Re3O4 (space group R-3m)
functional: TPSS
theoretical E_g: 0.00 eV

K2NiAs2 (space group Cmcm)
functional: DFT (PBE)
maximum local spin moment: 0.000 μB